r²SCAN+rVV10 gives a free-standing (110) slab of monoclinic (P21/c) HfO2 with 8 cation layers (with 3 × (O replaced by NH) on each face per 38 Å² cell) (remark: not checked against measurements) an avg. M–NH bond length (surface NH, bound to 3 cations) of 2.21 Å, an avg. NH Bader charge (at the surface, bound to 3 cations) of -1.21 e, an avg. M–NH2 bond length (surface NH2, bound to 2 cations) of 2.28 Å, an avg. NH2 Bader charge (at the surface, bound to 2 cations) of -0.65 e, a mean d(M–O_3c) at the surface of 2.13 Å and an average q_Bader of surface O bound to 3 cations of -1.32 e.
r²SCAN+rVV10 predicts that a free-standing (101) film of 8 cation layers cut from polar orthorhombic (Pca21) Hf0.5Zr0.5O2 (polar axis c, Hf and Zr in alternate planes, with 3 × (O replaced by NH) on each face per 37 Å² cell) (remark: not checked against measurements; it may have no barrier to the lower form; only metastable) has an average bond length of NH coordinated to 3 cations on the positively polarized surface of 2.29 Å, a mean Bader charge of μ_3-NH on the face at the positive end of the polarization of -1.22 e, an average bond length of NH2 coordinated to 2 cations on the positively polarized surface of 2.34 Å, a mean Bader charge of μ_2-NH2 on the face at the positive end of the polarization of -0.65 e, a mean cation–O bond length for 2-coordinate O on the positively polarized surface of 2.06 Å and a mean Bader partial charge on oxygen atoms bridging 2 cations at the face toward which the polarization points of -1.29 e.